## SrPdF4 (space group I4/mcm), Pb-on-Sr substitution, 1 in 4
r2SCAN results
substitution energy: 5.05 eV